HSE06-D3(BJ)//r2SCAN+rVV10 run on clean GaAs(001)-c(4×4)β, neutral Be atom on Ga's site, 1.28 nm² cell (remark: r2SCAN+rVV10 missed its lab check; its electronic state is in doubt) finished: segregation energy from the ninth atomic layer to the fifth atomic layer (negative if favourable) = -0.02 eV, segregation energy from the ninth atomic layer to the seventh atomic layer (negative if favourable) = 0.01 eV